Q: What does optB86b-vdW give for monolayer GaSe-type InS on a polar monolayer of α-In2Se3-type In2S3 (1×1 on 1×1 cells, the polar layer strained to fit, the polar layer's dipole away from GaSe-type InS, which lies on its sixfold side) (remark: not checked against measurements)?
A: The valence band offset (GaSe-type InS's edge minus the polar layer's) is 0.629 eV, the valence band edge of GaSe-type InS relative to the vacuum below the polar layer is -5.083 eV, the conduction band offset (GaSe-type InS's edge minus the polar layer's) is 1.037 eV and the conduction band edge of GaSe-type InS relative to the vacuum below the polar layer is -3.434 eV.